Q: What does DFT-HSE06 give for Mg at the Al position paired with Zr at the Al position in alpha-Al2O3 (R-3c) (charge +1, spin 1/2, about C1 symmetry, nucleus: O with 3 Al at 1.86 to 1.95 Å and 1 Mg at 2.10 Å, 2.71 Å from the atom with the most spin)?
A: The ¹⁷O isotropic hyperfine coupling constant is -2.87 MHz, the ¹⁷O dipolar hyperfine coupling T (A∥ = a_iso + 2T) is -3.93 MHz, the ¹⁷O quadrupole coupling constant is 2.92 MHz, the ηQ is 0.18, the net spin within the atom's Voronoi cell is 0.020 electrons and the Ns↑ − Ns↓ in the atom's PAW sphere is 0.001 electrons.

Task: estimate the DD-PBE0 on HSE06 geometries result for Mg at the Ti position paired with a vacancy on the O sublattice in rutile TiO2 (P42/mnm) (charge +1, spin 1/2, about C1 symmetry, nucleus: O with 3 Ti at 1.93 to 2.14 Å, 2.58 Å from the atom with the most spin) (remark: this charge is never the stable one).
Answer: ¹⁷O isotropic hyperfine coupling constant -10.2 MHz, ¹⁷O dipolar hyperfine coupling T (A∥ = a_iso + 2T) -12.0 MHz, ¹⁷O quadrupole coupling constant -1.78 MHz and net spin within the atom's Voronoi cell 0.071 electrons

Task: estimate the r2SCAN on HSE06 geometries result for Cu at the Zn position paired with a vacancy on the O sublattice in wurtzite ZnO (P63mc) (charge 0, spin 1/2, about Cs symmetry, nucleus: O with 1 Cu at 1.95 Å and 3 Zn at 1.97 to 2.00 Å, 1.95 Å from the atom with the most spin, mean of 2 alike) (remark: this charge is never the stable one; in a test radical the isotropic part was over 25% off the all-electron value).
Answer: ¹⁷O isotropic hyperfine coupling constant -11.7 MHz and ¹⁷O dipolar hyperfine coupling T (A∥ = a_iso + 2T) -9.32 MHz

Task: estimate the DD-PBE0 on HSE06 geometries result for Zr on Hf's site next to interstitial Cu in monoclinic HfO2 (P21/c) (charge +2, spin 1/2, about C1 symmetry, nucleus: O with 1 Cu at 1.90 Å and 3 Hf at 2.14 to 2.20 Å, 1.9 Å from the atom with the most spin, the higher in isotropic coupling's size of 2 such).
Answer: ¹⁷O isotropic hyperfine coupling constant -32.0 MHz, ¹⁷O dipolar hyperfine coupling T (A∥ = a_iso + 2T) -17.0 MHz, ¹⁷O quadrupole coupling constant -3.36 MHz and net spin within the atom's Voronoi cell 0.093 electrons

Task: estimate the DD-PBE0 on HSE06 geometries result for Ga at the Zr position paired with Ga at the Zr position in monoclinic ZrO2 (P21/c) (charge -1, spin 1/2, about C1 symmetry, nucleus: O with 2 Zr at 2.02 to 2.04 Å and 1 Ga at 2.07 Å, 2.56 Å from the atom with the most spin) (remark: this charge is never the stable one).
Answer: ¹⁷O isotropic hyperfine coupling constant -7.63 MHz, ¹⁷O dipolar hyperfine coupling T (A∥ = a_iso + 2T) -8.43 MHz, ¹⁷O quadrupole coupling constant -0.87 MHz and net spin within the atom's Voronoi cell 0.047 electrons

Task: estimate the r2SCAN on HSE06 geometries result for N at the O position paired with a vacancy on the Mg sublattice in B1 MgO (charge +1, spin 1, about Cs symmetry, nucleus: O with 5 Mg at 1.98 to 2.07 Å, 2.54 Å from the atom with the most spin, mean of 2 alike) (remark: in a test radical the isotropic part was over 25% off the all-electron value).
Answer: ¹⁷O isotropic hyperfine coupling constant -10.8 MHz and ¹⁷O dipolar hyperfine coupling T (A∥ = a_iso + 2T) -5.65 MHz

Q: What does DFT-HSE06 give for N at the O position paired with a vacancy on the La sublattice in hexagonal La2O3 (charge -3, spin 1/2, on the O site with 6 La at a mean 2.73 Å, about C1 symmetry, nucleus: O with 4 La at 2.36 to 2.44 Å, 4.72 Å from the atom with the most spin)?
A: The ¹⁷O isotropic hyperfine coupling constant is -9.63 MHz, the ¹⁷O dipolar hyperfine coupling T (A∥ = a_iso + 2T) is -3.33 MHz, the ¹⁷O quadrupole coupling constant is -0.36 MHz, the ηQ is 0.72, the net spin within the atom's Voronoi cell is 0.020 electrons and the Ns↑ − Ns↓ in the atom's PAW sphere is 0.001 electrons.

Q: What does DD-PBE0 on HSE06 geometries give for Al at the Zr position paired with Y at the Zr position in hafnium zirconium oxide (HfZrO4) (Pc) (polar orthorhombic phase, Hf and Zr in alternate (001) planes, charge -1, spin 1/2, about C1 symmetry, nucleus: O with 1 Hf at 2.05 Å, 1 Zr at 2.12 Å and 1 Y at 2.14 Å, 2.93 Å from the atom with the most spin) (remark: this charge is never the stable one)?
A: The ¹⁷O isotropic hyperfine coupling constant is -3.74 MHz, the ¹⁷O dipolar hyperfine coupling T (A∥ = a_iso + 2T) is -3.89 MHz, the ¹⁷O quadrupole coupling constant is 1.47 MHz and the net spin within the atom's Voronoi cell is 0.021 electrons.